[scalar-relativistic r2SCAN] free pair of neutral sulfur and hafnium atoms, lowest-energy electronic solution found, interaction potential in units of the bare nucleus–nucleus Coulomb energy (remark: not checked against measurements): screening function of the repulsive pair potential at 0.25 Å = 0.161, screening function of the repulsive pair potential at 0.3 Å = 0.123, screening function of the repulsive pair potential at 0.35 Å = 0.0955, screening function of the repulsive pair potential at 0.4 Å = 0.0757, screening function of the repulsive pair potential at 0.45 Å = 0.0603, screening function of the repulsive pair potential at 0.5 Å = 0.0480
[PBE0-D3(BJ)//ωB97X-D3(BJ)] gaseous BCl3(OH2), name: aquatrichloroboron (remark: not checked against measurements): ionization energy without geometry relaxation = 10.41 eV, adiabatic ionization potential = 10.02 eV, adiabatic electron affinity (anion is a weakly bound complex of fragments) = 0.97 eV, anion vertical detachment energy (anion consists of loosely bound fragments) = 5.36 eV
[PBE0-D3(BJ)/SMD//B3LYP-D4] Si-Sn bond breaking by OH⁻(aq) in SiGeSn modeled as a SiH₂(OH)-SnH₃ cluster, 3 additional explicit H₂O, etchant at 1 mol L⁻¹, associative reaction path (remark: this method missed its lab check): ΔG(separated reactants → reactant complex) at 25 °C = -17.5 kJ mol⁻¹, relative Gibbs energy of TS1 (Si-O bond forming and H transfer, 25 °C, separated reactants taken as zero) = 40.5 kJ mol⁻¹, relative free energy ΔG of the adduct IM1 at 25 °C (separated reactants taken as zero) = 15.0 kJ mol⁻¹, G_rel(TS2) at 25 °C (Si–Sn bond rupture, isolated reactants = 0) = 21.5 kJ mol⁻¹, relative Gibbs energy ΔG of INT2 (bond cleaved, incoming group bound to the central atom, 25 °C, separated reactants as zero) = -63.6 kJ mol⁻¹, free energy of the third activated complex (H transfer) relative to the sum of the individual reactant free energies at 25 °C = -24.3 kJ mol⁻¹
[r²SCAN] nickel monoaluminide (No. 221), indium-for-nickel substitution (In_Ni): defect relaxation volume (216-site supercell) = 14.1 Å3, minimum interatomic distance between the defect atom and Al = 2.66 Å, Bader charge on the In point-defect atom = -0.99 e
[r2SCAN on r2SCAN+rVV10 geometries] amorphous SiBCN containing 8 atomic percent hydrogen (modeled as Si₂₈B₂₄N₅₄C₈H₁₀), reaction Si-C + H2 → Si-H + H-C of one molecule with one Si-C bond, at one 1.77 Å bond picked for a low transition state and for a low product, with the attacked Si bonded to 2 N and 1 C, and the leaving C to 1 B and 2 Si at angles of 110° and 117° to the bond (remark: the same calculation in r2SCAN+rVV10 missed its lab check on reaction energies; the glass is a bond-switching model; other bonds change too; this glass's gap and easiest reactions may be those of defects; the attacked bond doesn't fully break): ΔEr with respect to the isolated gas molecule and the empty glass host (exothermic if < 0) = -1.93 eV
[scalar-relativistic LDA] free pair of neutral oxygen and ruthenium atoms, lowest potential curve found, separated-atom asymptote set to zero (remark: not checked against measurements): interatomic potential energy U(r) at r = 0.45 Å = 950.2 eV, interatomic potential energy U(r) at r = 0.5 Å = 703.2 eV, interatomic potential energy U(r) at r = 0.6 Å = 381.9 eV, interatomic potential energy U(r) at r = 0.7 Å = 203.8 eV, interatomic potential energy U(r) at r = 0.8 Å = 109.1 eV, interatomic potential energy U(r) at r = 0.9 Å = 58.13 eV
[transition-state theory on optB88-vdW//r2SCAN+rVV10] amorphous Si₃N₄ with surface densities of 4.3 NH₂ and 4.3 NH per nm², reaction N-H* + HfCp2Cl2 → N-Hf(C5H5)2Cl* + HCl (HfCp2Cl2 = dichlorobis(cyclopentadienyl)hafnium) at a full inhibitor layer of acetic acid (bound by AcOH + NH2* → C2H3O2* + NH3; 4.3 per nm²), cell footprint 1.16 nm², gas pressure set to 10 Pa (remark: not checked against measurements; a higher saddle may lie on the way; a spectator ligand has slipped on or left its metal; its edge-sharing tetrahedra may be unusually reactive; one patch of a glass that a learned potential made; the slab has a lower form; with estimated vibrations): common logarithm of the forward reaction rate coefficient (per second, from the adsorbed state) at 250 °C = -23.3
[optB88-vdW//rev-vdW-DF2] Br adatom on the Mo(110) surface with an initial N areal density of 8.0 nm⁻², surface cell area 1.12 nm² (remark: the same calculation in rev-vdW-DF2 missed its lab check on clean surfaces): adsorption energy E_ads (negative = bound) = -2.85 eV, change in adsorption energy relative to the clean surface (positive = weaker binding) = 1.17 eV
[a collision-limit estimate on CCSD(T)//PBE0-D3(BJ)] gas-phase reaction TiCl2(OH)2 → TiCl2(OH) + OH (remark: not checked against measurements): upper bound on log10(k∞/s⁻¹) at 200 °C = -29.5, upper bound on log10(k∞/s⁻¹) at 300 °C = -21.3, upper bound on log10(k∞/s⁻¹) at 400 °C = -15.5
[transition-state theory on RPBE] a single Mo adatom on Al(100) (remark: the same calculation in r2SCAN+rVV10 missed its lab check on barriers; the adatom is metastable, as it's lower once it enters or rearranges the surface; functionals disagree on its spin; the prefactor is assumed, and may be tenfold off; only a scale, as the barrier is under 3 kT): exchange frequency per pathway with a surface atom at 250 °C = 9.5e+11 s⁻¹, exchange frequency per pathway with a surface atom at 400 °C = 2.1e+12 s⁻¹
[HSE06 (relaxed in HSE06)] an O vacancy holding two H in amorphous In-Zn oxide (In:Zn = 1:5), mean over sites (remark: a learned potential made the glass; not checked against measurements): reaction energy per H for filling the vacancy from H₂ gas (negative = favorable), charge state 0 when empty and 0 when filled, Fermi level at the CBM = 0.01 eV, reaction energy per H for filling the vacancy from H₂ gas (negative = favorable), charge state +2 when empty and 0 when filled, Fermi level at the CBM = 0.13 eV
[vdW-DF2] CpH adsorbed on Ir(111), with a quarter layer of O in fcc hollows (2×2), molecular adsorption, coverage 0.98 nm⁻² (remark: a bond of the surface opens): shortest C_ads–O_surf bond distance = 1.46 Å
[PBEsol] otherwise clean GaN(10-10), band of the Ga-H stretch of GaH bonded to three N (one mode per cell) at the reacting site before the step H* + H* → H2(g) (at two bonded surface atoms (Ga-H and N-H)), 1.3 nm² cell (remark: not checked against measurements): infrared band strength per cell for out-of-plane polarisation = 45 km/mol
[r²SCAN] amorphous In-Ga-Zn oxide (In:Ga:Zn = 2:1:2), H atom (neighbours Ga at 1.66 Å (which has 3 O), Zn at 1.68 Å (3 O); nearest O at 2.79 and 2.80 Å) at an O vacancy holding one H (charge 0; as H on metal; the missing O was bonded to 1 In, 1 Ga and 1 Zn; nearest metals Ga at 1.8 Å, Zn at 1.9 Å, In at 2.7 Å, Zn at 3.0 Å and Zn at 3.3 Å) (remark: a learned potential made the glass; it may ionize in a larger cell; this form is never the stable one in HSE06): Ns↑ − Ns↓ in the atom's PAW sphere = 0.006 electrons
[LC-ωPBE-D3(BJ)/SMD//B3LYP-D4] aqueous Si(OH)₂F-H + F⁻ reaction (Si–H scission), 3 additional explicit H₂O, etchant at 1 mol L⁻¹, associative reaction path (remark: this method missed its lab check): ΔG(separated reactants → reactant complex) at 25 °C = 14.7 kJ mol⁻¹, ΔG‡(TS1) vs. separated reactants (Si–F formation, 25 °C) = 24.2 kJ mol⁻¹, relative free energy ΔG of the adduct IM1 at 25 °C (separated reactants taken as zero) = 8.0 kJ mol⁻¹, G_rel(TS2) at 25 °C (Si–H bond rupture, isolated reactants = 0) = 84.9 kJ mol⁻¹, relative Gibbs energy ΔG of INT2 (bond cleaved, incoming group bound to the central atom, 25 °C, separated reactants as zero) = 70.3 kJ mol⁻¹, Gibbs free energy change at 25 °C from the separated reactants to the third transition state (2 H transfers) = 70.9 kJ mol⁻¹
[r²SCAN] In-Ga-O in the amorphous phase (In:Ga at. ratio 1:1), In atom (bonded to 7 O; to 6 O without the defect; 2.94 Å from the defect) at interstitial H (charge -1; as a hydroxyl; nearest metals Ga at 2.3 Å, In at 2.5 Å, In at 2.7 Å, In at 2.7 Å and In at 2.9 Å) (remark: not checked against measurements; a learned potential made the glass; metals trap two of the electrons, and in HSE06 such forms are almost never as stable as charge +1; without the cell's charged background, about 0.2 eV higher per unit of positive charge; with the core hole its sign may differ): initial-state In 1s core-level binding energy shift relative to the In average in the defect-free film = 0.04 eV, In 1s binding energy shift without final-state effects, relative to the same atom in the absence of the defect = -0.04 eV
[HSE06-D3(BJ)//r2SCAN+rVV10] otherwise H-covered diamond(111), reaction H(g) + CH3* → CH2* + H2(g) (abstraction by a radical) at a surface C atom, a neighbouring C bears H, 0.88 nm² cell (remark: r2SCAN+rVV10 missed its lab check on barriers): activation barrier from the adsorbed state = 0.40 eV, transition state energy with respect to the isolated reactants = 0.37 eV, barrier for the back reaction of the adsorbed products = 0.56 eV, energetic span δE, max(Ej − Ei) with state j after state i, desorption included = 0.40 eV
[r2SCAN+rVV10] HF-covered hydroxylated α-Al₂O₃(0001) (bridging OH 15.3 nm⁻², HF 0.7 nm⁻²), 1.37 nm² surface cell (remark: a rebuilt layer, which a real surface needn't reach): number of back bonds broken in the simulation cell = 2
[LDA] La-substituted wurtzite AlN (16.7% cation-site substitution), (0001) growth plane, -1% biaxial strain, one quasi-random Al₄₀La₈N₄₈ simulation cell, free of domain walls (remark: the same calculation in r2SCAN+rVV10 missed its lab check): d33,eff of a clamped film along the film normal = 3.89 pm/V
[r2SCAN + Boltzmann transport with a constant mean free path] Ir₅Sn₇ (No. 107), at the r2SCAN equilibrium geometry (remark: not checked against measurements): transverse orbital magnetoresistance Δρ/ρ at Bλ = 100 T nm (averaged over three axes) = 1.3 %, transverse orbital magnetoresistance Δρ/ρ at Bλ = 1000 T nm (averaged over three axes) = 27 %, ordinary (orbital) longitudinal magnetoresistance averaged over three axes at a field–mean-free-path product of 100 T nm = 0.68 %, ordinary (orbital) longitudinal magnetoresistance averaged over three axes at a field–mean-free-path product of 1000 T nm = 14 %
[LAK with a full core hole on r2SCAN geometries] amorphous InGaZnO₄ with a low mass density of 5.24 g cm⁻³, O atom (neighbours Ga at 1.84 Å (which has 4 O), Zn at 1.94 Å (4 O), In at 2.08 Å (5 O); 3.29 Å from the defect) at an O vacancy (charge 0; the missing O was bonded to 1 In, 1 Ga and 1 Zn; nearest metals Zn at 1.6 Å, Ga at 1.8 Å, In at 2.5 Å, Zn at 2.6 Å and In at 3.1 Å) (remark: such values missed their lab check; a learned potential made the glass): O K-edge XAS onset shift vs. the same atom in the defect-free structure = -0.25 eV, centre-of-gravity shift of the O K-edge absorption spectrum with respect to the same atom in the defect-free cell = 0.14 eV
[RPBE//rev-vdW-DF2] *CHCHCHCHCHO → *CHCHCHCCHO + *H over Cu(111) (remark: not checked against measurements): ΔEr (each adsorbed species calculated separately) = 0.37 eV
[RPBE//rev-vdW-DF2] reaction H2* → 2 H* on Al-terminated θ-CuAl2(001) (remark: not checked against measurements): ΔEr (each adsorbed species calculated separately) = -0.07 eV
[r2SCAN+rVV10] HfO₂(001) (monoclinic, hydroxylated, bridging OH at 7.6 nm⁻²), Cl atom (in Cl4Ta; bonded to Ta; one of 2 alike) of the adsorbed product of the step O-H* + TaCl5 → O-TaCl4* + HCl, coverage 0.95 × 10¹⁴ cm⁻² (remark: the product may have lower forms): d(Cl–Ta) = 2.30 Å, height above the topmost non-hydrogen atom of the adsorbate-free surface = 3.1 Å
[r2SCAN on HSE06 geometries] ordered Hf₀.₅Zr₀.₅O₂ (No. 7), iron-for-hafnium substitution (Fe_Hf), polar orthorhombic phase, Hf and Zr in alternate (001) planes, charge +2, spin 2, about C1 symmetry, nucleus: Zr with 7 O at 2.01 to 2.35 Å, 3.28 Å from the atom with the most spin (remark: not checked against measurements; a lower, rearranged state exists; the ground state is unsure): CQ(⁹¹Zr) = 32.6 MHz
[LC-ωPBE-D3(BJ)/SMD//B3LYP-D4] wet-chemical Si-Si bond oxidation by aqueous peracetic acid in a Si(OH)F₂-SiH₃ cluster representing silicon, microsolvated by 3 additional H2O, c(etchant) = 1 mol/L, oxidation in multiple steps (remark: this method missed its lab check): activation free energy at 25 °C (largest rise from the reactants or any earlier minimum) = 72.6 kJ mol⁻¹, log10 of the reaction rate per bond in 1/s from the Eyring equation at 25 °C with 1 M etchant = 0.1
[transition-state theory on HSE06-D3(BJ)//r2SCAN+rVV10] amorphous Si2N2O with 1.7 NH2, 3.4 OH and 3.4 NH per nm², reaction N-H* + PCl3 → N-PCl2* + HCl, 1.18 nm² cell, gas at 10 Pa (remark: not checked against measurements; its edge-sharing tetrahedra may be unusually reactive; one patch of a glass that a learned potential made; the adsorbed by-product has given its proton to another atom; the slab has a lower form): Arrhenius activation energy of the gaseous product's desorption step, 250 °C = 0.61 eV, log10(k_des/s⁻¹) of the gaseous product at 250 °C = 10.6
[transition-state theory on r2SCAN+rVV10 (no better than guessing on published processes)] TiN(111), with a full layer of O in the places of the next N, and H on one O in three versus methylated amorphous SiO2 (a model of SiOCH), with 2.8 Si-CH3 and 1.4 OH per nm², initial uptake of bis(ethylcyclopentadienyl)ruthenium after the inhibitor acetic acid (100 Pa; a layer with a one-molecule gap in each cell wherever it stays, which leaves SiOCH with none), 10 Pa precursor partial pressure (remark: this method missed its lab check on sticking probabilities; first steps on ideal surfaces, not a film's selectivity; one patch of a glass that a learned potential made; the limits are for a further step that takes 1 s or no time; the slab may have a lower form; this approach missed its lab check on selectivity; uptake on SiOCH may be too high; uptake on oxidised TiN is rough): lower-bound log₁₀ uptake-rate ratio, oxidised TiN/SiOCH, at 150 °C = 2.2, upper end of the estimated range of log10 of the oxidized TiN to SiOCH uptake rate ratio at 150 °C = 22.8
[r2SCAN+rVV10] clean β-Ga₂O₃(010), reaction Hf(NMe2)4 → Hf(NMe2)3* + NMe2* (dissociative adsorption), 1.37 nm² surface cell (remark: the saddle may be that of another motion): q_Bader of the reacting Ga atom at the TS = 1.88 e, q_Bader of the reacting O atom at the TS = -1.33 e, q_Bader of the reacting Hf atom at the TS = 2.56 e, q_Bader of the reacting N atom at the TS = -1.27 e
[PBEsol + SOC + Landauer transport] Σ7 (0001) twist grain boundary in hcp Re (remark: the same calculation in r2SCAN missed its lab check): area-specific resistance = 1.06 fΩ m², mean probability of electron backscattering at the interface = 52.9 %, Landauer G/A = 0.4978 ×10¹⁵ S/m²
[RPBE//rev-vdW-DF2] reaction Ru(acac)2(CO)2(g) + 3/2 SiH3Cl(g) → RuSi(s) + 4/5 CH2CCCCH2(g) + 1/2 SiHCl3(g) + 2 CH3CHO(g) + 4 CO(g) + 17/5 H2(g), acac: acetylacetonate (remark: this method missed its lab check, putting depositions too far uphill): ΔEel for the reaction = 6.09 eV, thermodynamic driving force as ΔG of reaction at 200 °C, each gas at 1 bar = -0.66 eV, thermodynamic driving force as ΔG of reaction at 300 °C, each gas at 1 bar = -1.87 eV, thermodynamic driving force as ΔG of reaction at 400 °C, each gas at 1 bar = -3.09 eV
[PBE0-D3(BJ)//ωB97X-D3(BJ)] gas-phase dissociative ionization e⁻ + PGMEA → CH3OCH2CH(O)CH3 + CH3CO⁺ + 2 e⁻, parent molecule: 1-methoxy-2-propyl acetate: thermodynamic threshold (T = 0 K) = 11.18 eV